crystal & symmetry & system & functional & remark & result & measured \\
\hline
CaMg6Cu6 & P6/mmm & neutral v(Mg) (14-fold site), 39-atom cell & GAM & - & electronic DOS in a window of about ±0.4 eV centered on the Fermi energy 0.412 states/eV per atom & - \\
1T-NbS2 & - & - & r2SCAN+rVV10 & - & electronic DOS in a window of about ±0.4 eV centered on the Fermi energy 0.514 states/eV per atom & - \\
Sr4Li4Cu3AgO8 & Pm & - & r²SCAN & - & cell volume per atom 14.3 A^3/atom & - \\
ordered Ga1.5Al1.5N2P & P-4m2 & neutral Al(P), 48-atom cell & r²SCAN & doubtful: the moment doesn't fit the electron count, so bands are partly filled on this k-mesh & theoretical energy gap between occupied and unoccupied states 0.000 eV & - \\
Si2GeSn & P2/m & - & r²SCAN & - & cell volume per atom 24.2 A^3/atom & - \\
Li2HOCl & P4mm & sheet, 1 layer & r2SCAN+rVV10 & doubtful & electron affinity 4.56 eV & - \\
BiInF6 & R-3 & (11-20) surface, 11.7 Å film & BEEF-vdW & - & theoretical smallest direct gap 4.537 eV & - \\
Sc5SiS4 & I4/m & - & HSE & - & formation energy per atom -1.83 eV/atom & - \\
(11-20) ordered HfAs0.5P0.5 surface & P63/mmc & 9.2 Å film & r²SCAN & - & electron work function 3.91 eV & - \\
Mo10CuRhAl4 & I-42m & - & r²SCAN & - & electronic DOS in a window of about ±0.4 eV centered on the Fermi energy 0.579 states/eV per atom; Mo5CuAl2–Mo5RhAl2 mixing energy (P-4m2 endmembers as reference) -6.374 meV atom⁻¹ & - \\
hexagonal Ga2S3 & P61 & - & BEEF-vdW & - & theoretical widest gap in the density of states around EF 1.901 eV; theoretical energy gap between occupied and unoccupied states 1.901 eV & Ga2S3 (Cc): band gap 3.2 eV \\
Rb2SnZn2Te4 & C2/m & (010) surface, 6.7 Å film & r²SCAN & - & electron affinity 1.88 eV & - \\
HfRhPtZn & I-4m2 & neutral Pt(Zn), 32-atom cell & r2SCAN+SOC & - & electronic DOS in a window of about ±0.4 eV centered on the Fermi energy 0.298 states/eV per atom & - \\
MgTi2C & R-3m & N(C), 1 in 7 & PET-OMat-S (machine-learned potential) & - & energy of substitution -1.88 eV & - \\
ZrSnS3Se & Cm & Br(S) (site 4 of 6), 8.33% Br & HSE12s & - & electronic DOS in a window of about ±0.4 eV centered on the Fermi energy 0.104 states/eV per atom & - \\
(100) ordered CuIn0.5Al0.5Se2 surface & I-42m & 5.7 Å film & HSE & - & theoretical smallest direct gap 1.765 eV & - \\